Computed values

When a (010) slab of monoclinic ordered LiBr0.5I0.5 [No. 8] (thickness t = 4.3 Å) is calculated with HISS, the electron affinity (EA) is 1.78 eV.
When the (001) surface of CdTe [Pnma] (11.5 Å film) is calculated with MGGAC, the electron affinity (EA) is 3.72 eV. When CdTe (zinc blende, F-43m) is measured, the electron affinity is 4.3 eV.
We ran HISS on a (11-20) slab of rhombohedral AcGaF6 [No. 166] (thickness t = 10.7 Å) and found that its electron affinity (EA) is 1.99 eV.
We ran GGA-PBEsol on a (001) slab of orthorhombic ordered Cd0.5Hg0.5Te [No. 62] (thickness t = 12.0 Å) and found that its electron affinity (EA) is 3.97 eV.
When a (001) slab of orthorhombic CsHg2GaSe4 [No. 23] (thickness t = 13.7 Å) is calculated with MS0, the electron affinity (EA) is 3.82 eV.
We ran r2SCAN+rVV10 on a two-dimensional structure of LiZnCl3 and found that its electron affinity (EA) is 2.77 eV.
When a (001) slab of orthorhombic Sc2InN3 [No. 63] (thickness t = 6.8 Å) is calculated with TASK, the electron affinity (EA) is 1.44 eV.
When a (100) slab of tetragonal ordered In0.4Al0.6Sb [No. 119] (thickness t = 6.7 Å) is calculated with MGGAC, the electron affinity (EA) is 4.80 eV.
When the (11-20) surface of HgZn4SeTe4 [R3m] (8.6 Å film) is calculated with WC, the electron affinity (EA) is 3.71 eV.
When the (100) surface of RbSnCl3 [P21/m] (11.0 Å film) is calculated with r²SCAN, the electron affinity (EA) is 2.53 eV.
We ran HSE on a (110) slab of tetragonal BeCdO2 [No. 122] (thickness t = 4.9 Å) and found that its electron affinity (EA) is 3.24 eV.
When a (100) film of TaAsO5 (about 10 Å thick (on the ordered crystal's own axes)) is calculated with GGA-PBEsol, the electron affinity (EA) is 5.39 eV.
When a (11-20) slab of trigonal NaFeO6I [No. 149] (thickness t = 7.5 Å) is calculated with GGA-PBEsol, the electron affinity (EA) is 6.58 eV.
When a (11-20) slab of trigonal LiCaGaF6 [No. 149] (thickness t = 5.1 Å) is calculated with r²SCAN, the electron affinity (EA) is 2.58 eV.
We ran HISS on a (110) slab of monoclinic Ca2V2O7 [No. 12] (thickness t = 5.6 Å) and found that its electron affinity (EA) is 2.81 eV.
We ran HSE on the (010) surface of Mn3ReO6 [P21/c] (5.2 Å film) (remark: not the ground state) and found that its electron affinity (EA) is 4.03 eV.
We ran HISS on the (0001) surface of MgNiO3 [R-3] (4.5 Å film) and found that its electron affinity (EA) is 2.29 eV.
When the (11-20) surface of Na2TiTeO6 [R-3] (10.8 Å film) is calculated with r²SCAN, the electron affinity (EA) is 4.57 eV.
We ran rVV10 on a two-dimensional structure of rhombohedral ordered Hf0.25Zr0.75Se2 [No. 166] (2 layers thick) and found that its electron affinity (EA) is 5.33 eV.
When the (11-20) surface of UBi2O6 [P-3m1] (7.7 Å film) is calculated with r²SCAN, the electron affinity (EA) is 3.88 eV.
When the (010) surface of SrTiO3 [P21/m] (3.8 Å film) is calculated with WC, the electron affinity (EA) is 1.10 eV. As measured, SrTiO3 (perovskite, Pm-3m) has an electron affinity of 4.1 eV.
We ran GGA-PBEsol on a (11-20) slab of rhombohedral BaSrNCl [No. 160] (thickness t = 7.9 Å) and found that its electron affinity (EA) is 1.33 eV.
When a (001) slab of monoclinic ordered In0.5GaAl0.5O3 [No. 15] (thickness t = 7.8 Å) is calculated with HISS, the electron affinity (EA) is 4.06 eV.
When a (100) slab of orthorhombic In3AsSSe2 [No. 31] (thickness t = 8.2 Å) is calculated with BEEF-vdW, the electron affinity (EA) is 4.69 eV.
We ran HISS+SOC on a (100) slab of monoclinic SrTeF6 [No. 12] (thickness t = 8.9 Å) and found that its electron affinity (EA) is 1.93 eV.
When a two-dimensional structure of monoclinic GeBiSbTe4 [No. 6] (thickness 1 layer) is calculated with HSE (remark: doubtful), the electron affinity (EA) is 4.82 eV.
We ran HSE on a (10-11) slab of rhombohedral HfAuN [No. 166] (thickness t = 12.1 Å) (remark: doubtful: the cells may differ in a second way, such as a distortion that only some of them made, so their differences needn't come from the stated change) and found that its electron affinity (EA) is 4.20 eV.
We ran r²SCAN on a (100) slab of orthorhombic ordered Ga0.2Al0.8P0.8As0.2 [No. 44] (thickness t = 3.9 Å) and found that its electron affinity (EA) is 3.62 eV.
When a (10-10)-oriented film of BaO (~8 Å thick, outermost Ba replaced by Pb) is calculated with GGA-PBEsol, the electron affinity (EA) is 3.03 eV.
When a (100) slab of tetragonal ScAsTe [No. 129] (thickness t = 3.9 Å) is calculated with HSE, the electron affinity (EA) is 4.77 eV.
When a two-dimensional structure of rhombohedral LaH2Cl [No. 166] (2 layers thick) is calculated with r2SCAN+D4, the electron affinity (EA) is 3.85 eV.
We ran vdW-DF2 on a (100) slab of monoclinic K2CdSbH [No. 11] (thickness t = 14.1 Å) and found that its electron affinity (EA) is 2.08 eV.